Calculated properties

We ran LDA on WTaCN (P3m1) (remark: doubtful: it includes the strain energy of another functional's geometry) and found that its ΔEf is -0.54 eV/atom.
When CsIBr (Cm) (Cm ordering, 25% unlike pairs) is calculated with r²SCAN, the ΔEf is -1.43 eV/atom.
When Pd5Mo3 (Pmm2) is calculated with PET-OMat-S (machine-learned potential), the ΔEf is -0.03 eV/atom.
When Ga3Ru7 (C2/m) is calculated with LDA (remark: doubtful: it includes the strain energy of another functional's geometry), the ΔEf is 0.01 eV/atom.
We ran PBEsol on Al3Y4N7 (R3m) and found that its ΔEf is -1.40 eV/atom.
When Ba2Pt6Si (C2/m) is calculated with PET-OMat-S (machine-learned potential), the ΔEf is -0.54 eV/atom.
We ran HSE06 on BiInS2 (C2/c) (remark: doubtful: it includes the strain energy of another functional's geometry) and found that its ΔEf is -0.42 eV/atom.
We ran PET-OMat-S (machine-learned potential) on TiIn2KCl6 (R3) and found that its ΔEf is -1.53 eV/atom.